trigonal In2GaTe4 (indium gallium telluride) in No. 156
functional: PBE+rVV10L
remark: doubtful: it includes the strain energy of another functional's geometry
formation enthalpy: -0.21 eV atom⁻¹

monoclinic Zr3TaSe8 (zirconium tantalum selenide) in No. 10, atomically thin sheet, 2-layer stack
functional: r2SCAN+rVV10
work function Φ: 5.17 eV

α-NaFeO2-type BiKS2(10-10) slab, film thickness 10.8 Å
functional: PBEsol+D3(BJ)
work function Φ: 4.48 eV

triclinic SiO2 in No. 2, neutral interstitial oxygen, 36-atom simulation cell
functional: AM05
theoretical widest gap in the density of states around EF: 4.281 eV
theoretical highest occupied to lowest unoccupied eigenvalue gap: 4.281 eV
experiment: undoped SiO2 (amorphous): band gap = 9.1 eV

rhombohedral Sn3GeO8 in No. 148, neutral tin vacancy, 24-atom simulation cell
functional: DFT-r2SCAN
mean outward relaxation of the nearest neighbours around the defect: 0.116 Å
largest displacement magnitude among host-lattice atoms: 0.293 Å

hexagonal NbSSe in No. 186, atomically thin sheet, layer count 1
functional: DFT (LDA)
density of states N(E) averaged over approximately EF ± 0.2 eV: 0.908 states/eV per atom

rhombohedral Zn2SSe in No. 160, neutral hydrogen interstitial, 28-atom simulation cell
functional: DFT-PBE
net spin magnetization integrated over the cell: 0.926 μ_B
maximum site-projected spin moment: 0.180 μ_B

hexagonal ScHfSi (scandium hafnium silicide) in No. 194, (10-10) face, film thickness 16.1 Å
functional: DFT-PBE
work function Φ: 3.41 eV

rhombohedral BaCaF4 (barium calcium fluoride) in No. 166, (11-20) face, film thickness 8.3 Å
functional: PBE0@PBE
ionization energy: 8.66 eV

rhombohedral FeCoSi4 (iron cobalt silicide) in No. 166, neutral cobalt vacancy, 24-atom simulation cell, with respect to the elemental phases
functional: SevenNet-l3i5 (machine-learned potential)
defect formation enthalpy ΔHf: 1.52 eV

zinc-blende ZnO(110) slab, film thickness 9.7 Å
functional: HSE06@PBE
ionization energy: 7.40 eV
experiment: ZnO (P63mc): ionisation energy = 7.82 eV (photothreshold)

monoclinic GeP, atomically thin sheet, layer count 1
functional: r2SCAN+D3(BJ)
remark: doubtful
effective mass of electrons: 0.26 m_0